Computed values

the elementary step CH₃CH₂OH* → CH₃CH₂O* + H* on the Ru(0001) surface precovered by 3.1 Me-amd nm⁻² (1.59 nm² cell, Me-amd: N,N'-dimethylacetamidinate) was studied in RPBE//rev-vdW-DF2, where its reverse activation barrier from the separately adsorbed products equals 1.01 eV. the loss of one H atom from adsorbed CH₃CH₂I to the Mo(110) surface, leaving CH₂CH₂I* and H*, at an oxygen precoverage of 10.7 atoms per nm² (A = 1.12 nm²) was studied in optB88-vdW//rev-vdW-DF2 (remark: the same calculation in rev-vdW-DF2 missed its lab check on clean surfaces' barriers; the layer rearranges into a higher form than its reference, and a lower one may exist; the layer rearranges into a lower form than its reference; the layer has a lower arrangement that the search missed; the barrier may be too high, as the path starts above the reactants' lowest state; further bonds break past the saddle), where its reverse activation barrier from the separately adsorbed products equals 0.82 eV. Within r2SCAN+rVV10//rev-vdW-DF2, dissociation of adsorbed SiH₂I₂ into SiHI₂* and H* on Si-terminated MoSi₂(112) (tetragonal phase) bearing 4.0 N(CH₃)₂ per nm² (A = 1.24 nm²) (remark: the same calculation in rev-vdW-DF2 missed its lab check on clean surfaces' barriers; the surface itself rearranges) is found to have a reverse activation barrier from the separately adsorbed products of 1.13 eV. Within RPBE//rev-vdW-DF2, NH₃* → NH₂* + H* on Ru/Si-terminated RuSi(110) (CsCl-type) with 6.2 N per nm² already adsorbed (A = 0.97 nm²) (remark: the surface itself rearranges; an adsorbed state may be short-lived) is found to have a reverse activation barrier from the separately adsorbed products of 0.70 eV. Within r2SCAN+rVV10//rev-vdW-DF2, the reaction HCOOH* → HCO* + OH* on Ir(111) precovered with 1.9 hfac per nm² (1.61 nm² cell, hfac: hexafluoroacetylacetonate) (remark: the same calculation in rev-vdW-DF2 missed its lab check on clean surfaces' barriers; the layer rearranges into a higher form than its reference, and a lower one may exist) is found to have a reverse activation barrier from the separately adsorbed products of 0.37 eV. Within optB88-vdW//rev-vdW-DF2, the SiH₂Cl₂* → SiH₂Cl* + Cl* elementary reaction on Si-terminated TaSi₂ ((101̄2) facet) with an Cl precoverage of 9.2 per nm² (A = 1.53 nm²) (remark: the same calculation in rev-vdW-DF2 missed its lab check on clean surfaces' barriers; the surface itself rearranges; the layer rearranges into a higher form than its reference, and a lower one may exist; an adsorbed state may be short-lived; the layer has a lower arrangement that the search missed; counts from the reactant's rearranged layer; the top may be too high, as its layer is in a higher form than the reactant's; may include a further rebuilding of the surface; the layer is metastable; only an estimate, as no saddle converged) is found to have a reverse activation barrier from the separately adsorbed products of 1.81 eV. the surface reaction AlH(CH₃)₂* → Al(CH₃)₂* + H* on aluminum-terminated RuAl(100) precovered with 1.9 PF₃/nm² (A = 1.07 nm²) was studied in optB88-vdW//rev-vdW-DF2 (remark: the same calculation in rev-vdW-DF2 missed its lab check on clean surfaces' barriers), where its reverse activation barrier from the separately adsorbed products equals 0.40 eV, its energy of the transition state relative to the gas-phase reactant equals -1.28 eV and its energy of the transition state less that on the clean surface, both relative to the gas equals -0.36 eV. the surface reaction SiCl₂_ad → SiCl_ad + Cl_ad on Si-terminated Mo₃Si(110) in the presence of 8.9 coadsorbed C per nm² (A = 1.35 nm²) was studied in RPBE//rev-vdW-DF2 (remark: the surface itself rearranges; the layer rearranges into a higher form than its reference, and a lower one may exist; the saddle has no imaginary mode on a rigid slab; may include a further rebuilding of the surface), where its reverse activation barrier from the separately adsorbed products equals 0.74 eV.